Relaxed structures from a DFT study of the gas-phase abstraction Ti(CH3)Cl3 + SiH3 → Ti(CH3)Cl2 + SiH3Cl

They can include metastable forms and fragments. Learned potentials proposed many of the starting structures.

The products' complex (1 C, 3 Cl, 6 H, 1 Si and 1 Ti atoms, doublet), relaxed in ωB97X-D3(BJ):
12
pbc="F F F"
Ti -0.246 0.799 0.566
C -1.884 1.668 -0.348
H -1.806 2.77 -0.319
H -2.009 1.359 -1.4
H -2.785 1.369 0.22
Cl -0.386 -1.544 -0.276
Cl -0.339 0.507 2.782
Cl 1.591 1.364 -0.638
Si 1.685 -1.986 -0.169
H 2.194 -1.266 1.009
H 2.283 -1.59 -1.453
H 1.702 -3.451 0.026

The reactants' complex (1 C, 3 Cl, 6 H, 1 Si and 1 Ti atoms, doublet), relaxed in ωB97X-D3(BJ):
12
pbc="F F F"
Ti -0.067 -0.105 -0.382
C -0.417 -0.638 -2.328
H -1.309 -0.093 -2.675
H -0.585 -1.726 -2.359
H 0.468 -0.36 -2.922
Cl 0.188 2.059 -0.626
Cl -1.936 -0.794 0.536
Cl 1.737 -1.286 0.013
Si 0.426 0.652 2.38
H 0.378 -0.596 3.181
H 1.766 1.286 2.418
H -0.649 1.6 2.763
